{"formula": "GaZrF7", "sg": "P21/c", "xc": "r²SCAN", "modulus of elasticity in shear [GPa]": 61, "E-modulus [GPa]": 150}
{"formula": "Sr4Sb6O19", "sg": "I23", "xc": "r2SCAN+rVV10", "net spin moment [μ_B/atom]": 0.0}